| formula | symmetry | case | method | nearest Ar–Rh separation [angstrom] | nearest Ar–Si separation [angstrom] | d(Ar–V_Si) with the vacancy at the nearest ideal Si site [angstrom] | distance from Ar to the nearest Rh vacancy [angstrom] |
|---|---|---|---|---|---|---|---|
| RhSi | No. 62 | interstitial Ar diffusion, kick-out geometry at rest (Ar replaces Si, which is ejected), at the highest saddle point of 3D diffusion, nearest neighbours 3 Rh + 3 Si, Rh and Si host atoms relaxed off their sites | r²SCAN | 2.30 | 2.59 | 1.06 | 1.5 |